Computed values

Task: estimate the r2SCAN+rVV10 result for CuNiF6 [R-3] (remark: the magnetic order is undecided).
Answer: largest atomic moment 1.05 μB, magnetisation 0.14 T and size of the spin polarisation at Fermi level 100 %

Q: What does r2SCAN+rVV10 give for CsMnScTe3 [Cmcm]?
A: The largest atomic moment is 4.19 μB, the magnetisation is 0.00 T and the lead of parallel spins over the best other order is -81.8 meV per magnetic atom.

Q: What does r²SCAN give for Li4Cr2H13 [P1]?
A: The largest atomic moment is 1.13 μB, the magnetisation is 0.00 T and the lead of parallel spins over the best other order is -1 meV per magnetic atom.

Q: What does r2SCAN+rVV10 give for LiNiF3 [R-3] (remark: the magnetic order is undecided)?
A: The largest atomic moment is 1.71 μB, the magnetisation is 0.00 T and the lead of parallel spins over the best other order is 0.0 meV per magnetic atom.

Task: estimate the r2SCAN+U result for Cs3CoO3Br [P-1].
Answer: largest atomic moment 0.95 μB, magnetisation 0.00 T and lead of parallel spins over the best other order -9 meV per magnetic atom

Q: What does r²SCAN give for MnTiO4 [I4_1md]?
A: The largest atomic moment is 2.43 μB, the magnetisation is 0.00 T and the lead of parallel spins over the best other order is -14 meV per magnetic atom.

Q: What does r²SCAN give for Na2Mn(SO4)F2 [P-1]?
A: The largest atomic moment is 4.17 μB, the magnetisation is 0.00 T and the lead of parallel spins over the best other order is -9.8 meV per magnetic atom.

Task: estimate the r2SCAN+rVV10 result for CrBr2 (chromium dibromide) [P2_1/c].
Answer: largest atomic moment 3.54 μB, magnetisation 0.00 T and lead of parallel spins over the best other order -2.8 meV per magnetic atom

In experiments on CrO2 (P42/mnm), the saturation magnetisation is 0.62 T (293 K).
Task: estimate the PBE result for rutile chromium dioxide.
Answer: largest atomic moment 1.75 μB, magnetisation 0.81 T, size of the spin polarisation at Fermi level 100 % and lead of parallel spins over the best other order 48 meV per magnetic atom

Task: estimate the r²SCAN result for Li4Ni5O10 [C2/m].
Answer: largest atomic moment 1.29 μB, magnetisation 0.28 T, size of the spin polarisation at Fermi level 100 % and lead of parallel spins over the best other order 8 meV per magnetic atom

Measurements on MnS2 (pyrite, Pa-3) find an ordered moment of 5 μB (for Mn).
Q: What does r2SCAN+rVV10 give for MnS2 (manganese disulfide) [P-3m1] (remark: the magnetic order is undecided)?
A: The largest atomic moment is 3.00 μB, the magnetisation is 0.64 T and the lead of parallel spins over the best other order is 0.0 meV per magnetic atom.

Task: estimate the r2SCAN+U result for CrTi2O5 [C2/m].
Answer: largest atomic moment 2.43 μB, magnetisation 0.51 T, size of the spin polarisation at Fermi level 100 % and lead of parallel spins over the best other order 9 meV per magnetic atom

Task: estimate the r2SCAN+U result for GdAlWO6 [Pna2_1].
Answer: largest atomic moment 6.88 μB, magnetisation 0.00 T and lead of parallel spins over the best other order -1 meV per magnetic atom

Q: What does PBE give for MnIr3Si [P4/nmm]?
A: The largest atomic moment is 2.46 μB, the magnetisation is 0.00 T, the size of the spin polarisation at Fermi level is 0.0 % and the lead of parallel spins over the best other order is -232 meV per magnetic atom.

Q: What does r2SCAN+U+rVV10 give for FePdOCl3 [Cm]?
A: The largest atomic moment is 3.59 μB, the magnetisation is 0.00 T and the lead of parallel spins over the best other order is -225.3 meV per magnetic atom.

Q: What does r2SCAN+U give for Ca2FeTaO6 [P2_1/m]?
A: The largest atomic moment is 3.97 μB, the magnetisation is 0.00 T and the lead of parallel spins over the best other order is -97 meV per magnetic atom.